Calculated properties

crystal  space group  system  functional  d(C–W) at the defect [Å]  total spin moment m_spin [μ_B]
HfZrO4  Pc  C on O's site next to W on Hf's site, polar orthorhombic phase, Hf and Zr in alternate (001) planes, charge -1, at a 3-fold site of O, C1 symmetry  r2SCAN meta-GGA  1.799  1